DFT results

| Compound | Case | Theory | Theoretical Eg [eV] | experimental value |
|---|---|---|---|---|
| 2H-tungsten ditelluride | -4.5% (0001) biaxial strain | PBE+rVV10L | 0.57 | WTe2 (1T', 6-layer polytype): band gap 0.06 eV (quantum spin Hall monolayer on bilayer graphene/6H-SiC, ARPES) |